First-principles data

adsorbed W monomer on Cu(111) stretched biaxially by 3% | r2SCAN+rVV10 (remark: this method missed its lab check on metal adatoms) | ΔE_ads from the free atom (negative = exothermic) -3.146 eV
individual Mo adatom on a one-atom-thick Ta overlayer lattice-matched to its Mo(110) substrate | r2SCAN+rVV10 (remark: this method missed its lab check on metal adatoms; the added element's arrangement is assumed) | ΔE_ads from the free atom (negative = exothermic) -4.279 eV